Calculated properties

According to DFT (PBEsol), MgAsTe₂Br (space group C2/m) has a volume of 29.0 A^3/atom. At the hybrid DFT (HSE06) level, In_Ag⁰ (site 1 of 3) in intermetallic Sr₂Ag₄In₃Al (space group P4̄m2) (vs. pure elements, 30 atoms/cell) (remark: doubtful: it includes the strain energy of another functional's geometry) shows a formation energy of -0.36 eV.